formula & system & method & IP [eV] \\
\hline
cubic BP (110) surface & 9.6 Å slab & HSE06@PBE & 6.0 \\